Within MACE-MPA-0 (machine-learned potential), CsGaH4 (space group F-43m) is found to have an enthalpy of formation of -0.30 eV atom⁻¹. As measured, CdGeAs2 (chalcopyrite, I-42d) has a density of 5.6 g/cm³ (298 K, crystalline). cadmium germanium arsenide (space group #5) was studied in r2SCAN, where its lattice parameter a equals 5.753 Å, its unit-cell edge length b equals 5.748 Å, its lattice constant c equals 6.139 Å, its ρ equals 5.479 g/cm3, its average nearest-neighbour interatomic distance equals 2.516 Å and its avg. distance from Cd to its 4 NNs equals 2.614 Å. CdGaAlSeS2Te (space group P1) (on the lattice of MgGaAlSeS2Te) was studied in HISS, where its calculated min. direct gap equals 3.058 eV. Within HISS, PbTiSr₂O₆ (space group #225) is found to have a calculated band gap of 4.21 eV. TaTiB₂ (space group #38) was studied in vdW-DF-cx, where its average DOS within approximately ±0.2 eV of the Fermi level equals 0.388 states/eV per atom and its average Fermi velocity equals 4.579 10⁵ m/s. Ga2TeSe2 (space group Cm) was studied in r²SCAN+D3(BJ), where its ρ equals 5.190 g/cm3, its average nearest-neighbour interatomic distance equals 2.459 Å, its lattice parameter a equals 13.80 Å, its unit-cell edge length b equals 3.803 Å, its lattice constant c equals 10.47 Å and its conventional unit cell angle β equals 98.13 °. Within PBEsol, Pd₂NiTi₃Ge₃ (space group #38) is found to have a V/N of 14.6 A^3/atom. Hf3ZrS5Te3 (space group P3m1) was studied in r²SCAN+D3(BJ), where its average DOS within approximately ±0.4 eV of the Fermi level equals 0.220 states/eV per atom. Within PET-OMat-S (machine-learned potential), AuTa₄C₂As (space group #187) is found to have an elastic stiffness c44 of 108.8 GPa, a polycrystalline Poisson's ratio ν (Hill average) of 0.295, a polycrystalline longitudinal elastic wave velocity vl of 4.831 km s⁻¹, a transverse sound velocity vt of the polycrystalline aggregate of 2.604 km s⁻¹ and a θD from elastic constants of 353.4 K. In₇P₂Sb₅ (space group #160) was studied in PET-MAD-S 1.6+D3(BJ) (machine-learned potential) (remark: metallic, and in good metals electrons carry most of the heat; the lattice part leaves out scattering by electrons, so may be too high), where its lowest optical phonon frequency at Γ (imaginary shown as negative) equals 21.11 1/cm, its mean phonon thermal conductivity κph at a temperature of 300 K equals 9.018 W/mK, its lattice contribution to the thermal conductivity normal to the c axis at 300 K equals 9.262 W/mK, its phonon thermal conductivity along the c-axis at 300 K equals 8.530 W/mK and its Tr(κL)/3 at 300 K with zero isotopic mass variance equals 9.057 W/mK. Zn₂LaBaSi₂ (space group #164) was studied in HSE03, where its V/N equals 24.8 A^3/atom. SnCu₂Te₃ (space group #44) was studied in LDA, where its average DOS within approximately ±0.2 eV of the Fermi level equals 0.152 states/eV per atom. Within DD-PBE0, half-Heusler RhHfAs (space group #216) is found to have a calculated band gap of 0.72 eV. Within HSE06, GaRuMg (space group #47) (+2.4% biaxial strain in (100), no Poisson relaxation) (remark: without LO-TO splitting) is found to have a maximum zone-center phonon frequency (no LO-TO splitting) of 280 1/cm. Within PBEsol, Al₂GaAs₂Sb (space group #119) is found to have a V/N of 24.9 A^3/atom. WNb₇ (space group #139) was studied in PBEsol, where its V/N equals 17.2 A^3/atom.